Calculated properties

## AtBaH in P4/nmm, neutral hydrogen-site vacancy, 24 atoms/cell
rVV10 results
total magnetization of the cell: 0.999 μ_B
maximum local spin moment: 0.028 μ_B

## N2STh2 in P-3m1, arsenic-on-sulfur substitution, sublattice concentration 1/6
r²SCAN+rVV10 results
remark: doubtful: the moment doesn't fit the electron count, so bands are partly filled on this k-mesh
total magnetization of the cell: 0.728 μ_B
maximum local spin moment: 0.231 μ_B